Calculated properties

[RPBE] regular silicon-oxygen bond near the interface of amorphous HfO2 on amorphous SiO2, 1.3 Å into the amorphous SiO2 from interface 1, total charge 0, reaction: Si-O + HF → Si-F + H-O (remark: one path at one site in one model; an end point may not be fully relaxed; more than one step, with one saddle converged; not checked against measurements): reverse energy barrier = 0.06 eV
[HISS] near-interface Si dangling bond backed by three Si, HfSiO4 on Si(001), 0.5 Å into the Si from interface 2, the lower (001) face of Si against HfSiO4, total charge +1, reaction: Si-H + H on an anion → bare Si + H2 (remark: one path at one site in one model; the H2 is bound to the site; the same calculation in HSE06 missed its lab check): reverse energy barrier = 0.09 eV
[rev-vdW-DF2//r2SCAN+rVV10] β-Si3N4(0001) with 6.0 NH2 and 6.0 NH per nm², etch step (*N)2(*NH)SiF + CH2F2(g) → (*N)2SiF2 + *NH(CH2F) (CH2F2 breaking the Si-N back bond (to *NH)), 1.50 nm² cell (remark: r2SCAN+rVV10 missed its lab check on barriers; other bonds change too): reverse activation barrier, Ea,rev = 1.79 eV
[r2SCAN+rVV10] Si(111) with one Cl on each top Si atom, etch step Cl(g) → Cl (on the site's own Si), with the surface's Si-Si and Si-Si (the named bond) parted (the first reaction of Cl• near the Si-Si back bond of (*Si)2SiCl2; once the site has reacted with 1 Cl2), 1.15 nm² surface cell (remark: this method missed its lab check on barriers; an adsorbed atom starts beneath the surface; another bond may react more easily; includes the strain of a crowded layer; its electronic state is in doubt; semilocal DFT tends to lower or remove radicals' barriers): reverse activation barrier, Ea,rev = 2.53 eV
[r2SCAN] near-interface Si dangling bond backed by three C, Al2O3 on 4H-SiC(0001), 0.9 Å into the 4H-SiC from interface 1, the Si face, (0001), of 4H-SiC against Al2O3, total charge +1, reaction: Si-H + H on an anion → bare Si + H2 (remark: one path at one site in one model; the end was held apart, and is no minimum; the H2 is bound to the site; a doubtful saddle; no saddle lies above both ends; the same calculation in HSE06 missed its lab check): reverse energy barrier = 0.00 eV
[RPBE] Si dangling bond (three O back bonds) near the interface of SiO2 with the polar faces of 4H-SiC, 4.6 Å into the amorphous SiO2 from interface 1, the Si face, (0001), of 4H-SiC against SiO2, total charge 0, reaction: Si-H + HCl → Si-Cl + H2 (remark: one path at one site in one model; the products have a lower arrangement; not checked against measurements): reverse energy barrier = 2.12 eV, energy difference between final and initial states, E_f − Ei = -0.77 eV
[r2SCAN+rVV10] near-interface Si dangling bond backed by three Si, HfO2 on Si(001), 0.6 Å into the Si from interface 1, the upper (001) face of Si against HfO2, total charge 0, reaction: among the atoms of Si• + HF, a step that breaks Si-Si, Hf-F and O-H and forms Si-F, Si-H and O-Hf (remark: one path at one site in one model; a more direct path may be much lower; an end point may not be fully relaxed; more than one step, with one saddle converged; the path dips below its end; not checked against measurements): reverse energy barrier = 1.51 eV
[RPBE] near-interface arsenic dangling bond (backed by two gallium atoms and one aluminum atom) in a stack of Al2O3 on arsenic-terminated GaAs(001), 1.0 Å into the GaAs from interface 2, the lower As-terminated (001) face of GaAs against Al2O3, total charge 0, reaction: As• + H2O → As-OH + H (remark: one path at one site in one model; the released atom ends up bonded, not free; an end point may not be fully relaxed; more than one step, with one saddle converged; the products have a lower arrangement; not checked against measurements): reverse energy barrier = 0.00 eV
[LC-ωPBE] a Ge dangling bond (backed by three Ge) near the interface of HfO2 on Ge(001), 0.7 Å into the Ge from interface 2, the lower (001) face of Ge against HfO2, total charge 0, reaction: Ge• + H2 → Ge-H + H (remark: one path at one site in one model; the released atom ends up bonded, not free; an end point may not be fully relaxed; may include a change elsewhere in the stack; more than one step, with one saddle converged; not checked against measurements): reverse energy barrier = 0.67 eV
[r2SCAN] a regular O atom near the interface of amorphous Al2O3 on amorphous InGa3Zn2O8, 1.6 Å into the amorphous InGa3Zn2O8 from interface 2, total charge +1, reaction: O-H → H on another O, sought towards the channel's middle (remark: one path at one site in one model; the products have a lower arrangement; not checked against measurements): reverse energy barrier = 0.03 eV, energy difference between final and initial states, E_f − Ei = 0.55 eV
[r2SCAN+rVV10] regular In–O linkage near the interface of an amorphous Al2O3 film on a bixbyite In2O3(001) surface, 0.3 Å into the amorphous Al2O3 from interface 1, total charge 0, reaction: In-O + H2 → In-H + H-O (remark: one path at one site in one model; the bonds that change differ from those named; the products have a lower arrangement; not checked against measurements): reverse energy barrier = 0.65 eV, energy difference between final and initial states, E_f − Ei = -0.42 eV
[r2SCAN+rVV10] bare AlN(10-10), etch step *AlCl2 + Cl2(g) → *AlCl2-Cl + Cl (on 1 Al and 1 N) (Cl2 splitting its Cl-Cl bond; once the site has reacted with 2 Cl2), 0.93 nm² cell (remark: not checked against measurements; a barrierless path may exist; a higher saddle may lie on the way; a lower path may exist; other bonds change too; the product is barely a minimum; the product isn't quite the equation's; the saddle covers only a later part of the step; the saddle covers only part of the step): reverse activation barrier, Ea,rev = 0.00 eV
[RPBE//r2SCAN+rVV10] amorphous InGaZnO4 surface bearing 6.9 OH per square nanometre, etch step *In + *OH + HF(g) → *In-F + H2O(g) (HF turning OH into H2O, with its F going to In), 1.16 nm² surface cell (remark: not checked against measurements; a higher saddle may lie on the way; one patch of a glass that a learned potential made; the saddle covers only a later part of the step; the saddle covers only part of the step; the surface is metastable, as it has a lower form): barrier for the reverse step, starting from the adsorbed products = 0.18 eV
[HSE06] threefold-coordinated Ga atom with one dangling bond and three N neighbours, near the interface between SiO2 and the polar faces of GaN, 0.7 Å into the GaN from interface 1, the Ga face, (0001), of GaN against SiO2, total charge 0, reaction: Ga-H + H2O → Ga-OH + H2 (remark: one path at one site in one model; an end point may not be fully relaxed; more than one step, with one saddle converged; the path dips below its end; not checked against measurements): reverse energy barrier = 0.39 eV
[HSE06] threefold-coordinated Si atom bonded to two N and one O, close to the Si4O5N2/Si(001) interface, 1.9 Å into the amorphous Si4O5N2 from interface 1, total charge 0, reaction: Si• + H2O → Si-OH + H (remark: one path at one site in one model; an end point may not be fully relaxed; more than one step, with one saddle converged; not checked against measurements): reverse energy barrier = 0.70 eV
[HISS] SiO2 on Si0.75Ge0.25(001) strained to Si, Si dangling bond (backed by two Si and one Ge, a model of the Pb1 centre) near the interface, 1.0 Å into the Si0.75Ge0.25 from interface 1, total charge -1, reaction: Si-H + H in a bond of the channel → bare Si + H2 (remark: one path at one site in one model; the bonds that change differ from those named; the products have a lower arrangement; the same calculation in HSE06 missed its lab check): reverse energy barrier = 1.24 eV
[r2SCAN] near-interface indium dangling bond (backed by two phosphorus atoms and one oxygen atom) in a stack of Al2O3 on indium-terminated InP(001), 0.4 Å into the InP from interface 2, the lower cation-terminated (001) face of InP against Al2O3, total charge 0, reaction: In• + H2O → In-OH + H (remark: one path at one site in one model; the released atom ends up bonded, not free; the products have a lower arrangement; not checked against measurements): reverse energy barrier = 0.36 eV
[r2SCAN] V_N defect in the interface region of Si3N4 on Si(001), 0.1 Å into the Si from interface 1, total charge +2, reaction: H in the N vacancy → the vacancy + H on a nearby anion (remark: one path at one site in one model; the products have a lower arrangement; not checked against measurements): reverse energy barrier = 1.20 eV
[HSE06] oxygen vacancy (V_O) close to the interface between amorphous Al2O3 and amorphous InGaZnO4, 1.2 Å into the amorphous Al2O3 from interface 1, total charge +1, reaction: H in the O vacancy → the vacancy + H on a nearby anion (remark: one path at one site in one model; the products have a lower arrangement; not checked against measurements): reverse energy barrier = 0.94 eV
[HISS] regular zirconium-oxygen bond near the interface of amorphous ZrO2 on amorphous SiO2, 2.1 Å into the amorphous ZrO2 from interface 1, total charge 0, reaction: Zr-O + H2O → Zr-OH + H-O (remark: one path at one site in one model; the bonds that change differ from those named; an end point may not be fully relaxed; may include a change elsewhere in the stack; more than one step, with one saddle converged; the path dips below its end; not checked against measurements): reverse energy barrier = 0.55 eV
[RPBE] threefold-coordinated Si with two O and one Si neighbours and an unpaired dangling bond, near the SiO2/Si(110) interface, 1.4 Å into the amorphous SiO2 from interface 1, total charge 0, reaction: Si• + NH3 → Si-NH2 + H (remark: one path at one site in one model; the released atom ends up bonded, not free; an end point may not be fully relaxed; more than one step, with one saddle converged; the path dips below its end; not checked against measurements): reverse energy barrier = 0.58 eV
[HSE06] regular network O atom close to the interface of amorphous HfO2 on amorphous In3GaZn2O8, 2.8 Å into the amorphous In3GaZn2O8 from interface 2, total charge +1, reaction: O-H → H on another O, sought towards the channel's middle (remark: one path at one site in one model; the products have a lower arrangement; not checked against measurements): reverse energy barrier = 0.44 eV, energy difference between final and initial states, E_f − Ei = -0.40 eV
[HISS] near-interface Ge dangling bond backed by three Ge, Al2O3 on Ge(001), 0.7 Å into the Ge from interface 1, the upper (001) face of Ge against Al2O3, total charge +1, reaction: Ge-H + H on an anion → bare Ge + H2 (remark: one path at one site in one model; the atom ends bonded to another, not bare; an end point may not be fully relaxed; not checked against measurements): reverse energy barrier = 1.51 eV
[r2SCAN+rVV10] threefold-coordinated Si atom bonded to two N and one O, close to the Si2N2O/Si(001) interface, 3.4 Å into the amorphous Si2N2O from interface 2, total charge 0, reaction: Si-H + HF → Si-F + H2 (remark: one path at one site in one model; not checked against measurements): reverse energy barrier = 2.18 eV
[RPBE//r2SCAN+rVV10] (001)-oriented silicon with an otherwise bare 2×1 surface and rebonded SB step edges, reaction CH3* + H* → CH4(g) (recombinative desorption) at two neighbouring rebonded atoms at a step's foot (Si-CH3 and Ge-H), 4.73 nm² surface cell (remark: r2SCAN+rVV10 missed its lab check on barriers; its electronic state is in doubt; other bonds change too; the steps were kept buckled, though a level form with spins is lower in some methods): ΔE‡_rev (adsorbed products) = 1.59 eV
[ωB97M-V//r2SCAN+rVV10] hydroxylated α-Al2O3(0001), with 15.3 bridging OH per nm², reaction O-H* + Mo(NtBu)2(NMe2)2 → O-Mo(NtBu)2(NMe2)* + HNMe2 (first ligand exchange), 1.37 nm² cell (remark: r2SCAN+rVV10 missed its lab check on barriers; other bonds change too): ΔE‡_rev (adsorbed products) = 0.50 eV
[rev-vdW-DF2//r2SCAN+rVV10] otherwise H-covered 4H-SiC(0001) with bilayer steps, reaction F* + H* → HF(g) (recombinative desorption) at two neighbouring atoms of a step's edge (C-F and C-H), 2.62 nm² cell (remark: r2SCAN+rVV10 missed its lab check on barriers; a higher saddle may lie on the way; a spin crossing wasn't calculated; its electronic state is in doubt; other bonds change too; the surface rearranged as it relaxed): ΔE‡_rev (adsorbed products) = 0.54 eV
[r2SCAN+rVV10] GaN(0001), with three Cl for every four top Ga atoms, etch step *GaCl2 + *N + HF(g) + H2O(g) → *GaCl2-F + *N-H + H2O(g) (HF splitting its H-F bond over GaCl2 and N, with H2O as the proton's relay), 1.05 nm² surface cell (remark: not checked against measurements; a higher saddle may lie on the way; other bonds change too; the polar slab has an unscreened field; the product isn't quite the equation's; the saddle covers only a later part of the step; the saddle covers only part of the step): barrier for the reverse step, starting from the adsorbed products = 1.31 eV
[HISS] an O vacancy near the interface of amorphous HfO2 on amorphous In2O3, 0.5 Å into the amorphous In2O3 from interface 2, total charge +1, reaction: H in the O vacancy → the vacancy + H on a nearby anion (remark: one path at one site in one model; an end point may not be fully relaxed; may include a change elsewhere in the stack; the products have a lower arrangement; not checked against measurements): reverse energy barrier = 0.75 eV, energy difference between final and initial states, E_f − Ei = 0.43 eV
[r2SCAN] an As dangling bond (backed by three Ga) near the interface of HfO2 on GaAs(110), 1.2 Å into the GaAs from interface 2, the lower (110) face of GaAs against HfO2, total charge +1, reaction: As-H + H in a bond of the channel → bare As + H2 (remark: one path at one site in one model; the bonds that change differ from those named; the H2 is bound to the site; the end is hardly a minimum; the products have a lower arrangement; a lower spin state wasn't relaxed; not checked against measurements): reverse energy barrier = 0.05 eV, energy difference between final and initial states, E_f − Ei = 1.62 eV
[r2SCAN+rVV10] Ru(0001) with 6.0×10¹⁴ Cl/cm² on its terrace, etch step *RuO + *Cl → RuOCl(g) (the Ru is an adatom, and takes Cl from the terrace), 1.01 nm² surface cell (remark: not checked against measurements; other bonds change too; the product is barely a minimum): barrier for the reverse step, starting from the adsorbed products = 0.01 eV
[HSE06] vacant N site near the interface of Si3N4 on both polar faces of GaN, 1.4 Å into the GaN from interface 1, the Ga face, (0001), of GaN against Si3N4, total charge +1, reaction: the N vacancy + H2 → 2 H on its cations (remark: one path at one site in one model; not checked against measurements): reverse energy barrier = 1.96 eV